Computed values

Q: What does PBE+D2 give for hexagonal NbMoSe2S2 (space group #187) (2 + 2 superlattice) (remark: doubtful)?
A: The density of electronic states g(E) within roughly 0.4 eV on either side of the Fermi level is 0.428 states/eV per atom.

Q: What does GGA-PBE give for tetragonal LaPd2GaSb (space group #129) (1 + 1 superlattice)?
A: The density of electronic states g(E) within roughly 0.4 eV on either side of the Fermi level is 0.510 states/eV per atom.

Task: estimate the r²SCAN result for monoclinic NiPdGeSi (space group #6) (1 + 1 superlattice).
Answer: density of electronic states g(E) within roughly 0.4 eV on either side of the Fermi level 0.304 states/eV per atom

Task: estimate the GGA-PBE result for orthorhombic TaVNb2As2P2 (space group #25) (1 + 1 superlattice).
Answer: density of electronic states g(E) within roughly 0.4 eV on either side of the Fermi level 0.350 states/eV per atom

Q: What does GGA-PBEsol give for tetragonal NiCuAl2 (space group #123)?
A: The density of electronic states g(E) within roughly 0.4 eV on either side of the Fermi level is 0.243 states/eV per atom.

Q: What does r²SCAN give for FeB-type HfSi (space group #62)?
A: The density of electronic states g(E) within roughly 0.4 eV on either side of the Fermi level is 0.252 states/eV per atom.

Q: What does LDA give for orthorhombic Ti2TaNbSi2Ge2 (space group #25) (2 + 2 superlattice)?
A: The density of electronic states g(E) within roughly 0.4 eV on either side of the Fermi level is 0.569 states/eV per atom.

Task: estimate the WC result for tetragonal Ba2Bi (space group #139).
Answer: density of electronic states g(E) within roughly 0.4 eV on either side of the Fermi level 0.679 states/eV per atom

Q: What does vdW-DF-cx give for MnP-type PdGe (space group #62)?
A: The density of electronic states g(E) within roughly 0.4 eV on either side of the Fermi level is 0.278 states/eV per atom.

Q: What does LDA give for monoclinic Mg3In3Ge2 (space group #6)?
A: The density of electronic states g(E) within roughly 0.4 eV on either side of the Fermi level is 0.386 states/eV per atom.

Q: What does GGA-PBEsol give for monoclinic Co2Pd2GeSi3 (space group #6)?
A: The density of electronic states g(E) within roughly 0.4 eV on either side of the Fermi level is 0.315 states/eV per atom.

Q: What does GGA-PBEsol give for Ti2MoWSe2S2 (space group P3m1) (2 + 2 superlattice)?
A: The density of electronic states g(E) within roughly 0.4 eV on either side of the Fermi level is 0.687 states/eV per atom.